Computed values

Crystal; Case; Functional; σ2D (uniaxial, tensile positive) [N/m]
CuO2Sn; two-dimensional crystal, +2.4% uniaxial strain in its plane, at right angles to a shortest lattice vector; PBE+D3(BJ); 1.180
NbWTe4; sheet, +3% uniaxial strain along a shortest lattice vector; DFT-LDA; 2.171